Calculations on BiSbAsPO10 (P1) with BLYP (remark: doubtful: it includes the strain energy of another functional's geometry) yield an energy of mixing ΔE_mix (reference states: BiSbAs2O10 and BiSbP2O10, both in space group P-1) of 6.263 meV per atom.